Simulation summary

Formula  Symmetry  Case  Theory  Result
tetragonal PdMnP  P4/nmm  (100)-oriented surface, 9.1 Å thick film  PBEsol+DMFT  maximum PM-phase persistent d-shell moment 3.526 μ_B; largest instantaneous d-shell moment m_inst 3.678 μ_B
monoclinic PdP₂S₆  C2  -  PBEsol+DMFT  maximum PM-phase persistent d-shell moment 0.033 μ_B; largest instantaneous d-shell moment m_inst 0.991 μ_B
RuPtAl2  P4/mmm  Au substituting for Pt, 1 in 8  PBEsol+DMFT  maximum PM-phase persistent d-shell moment 0.073 μ_B; largest instantaneous d-shell moment m_inst 1.366 μ_B
CsCl-type CoSi  Pm-3m  gold substituting for cobalt, 3.7% Au substitution  PBEsol+DMFT  maximum PM-phase persistent d-shell moment 0.254 μ_B; largest instantaneous d-shell moment m_inst 1.319 μ_B
trigonal AlFe₂Ba₃O₉  P-3m1  -  PBEsol+DMFT  maximum PM-phase persistent d-shell moment 3.449 μ_B; largest instantaneous d-shell moment m_inst 3.653 μ_B
delafossite AlCuO₂  R-3m  ruthenium substituting for aluminum, 1-in-7 replacement  PBEsol+DMFT  maximum PM-phase persistent d-shell moment 0.915 μ_B; largest instantaneous d-shell moment m_inst 1.344 μ_B
MnCo4Ga3  R-3m  -  PBEsol+DMFT  maximum PM-phase persistent d-shell moment 3.341 μ_B; largest instantaneous d-shell moment m_inst 3.540 μ_B
orthorhombic Al₆AgIn₅Ti₄  Fmmm  -  PBEsol+DMFT  maximum PM-phase persistent d-shell moment 0.193 μ_B; largest instantaneous d-shell moment m_inst 1.678 μ_B; quasi-particle mass in units of the bare band mass 1.177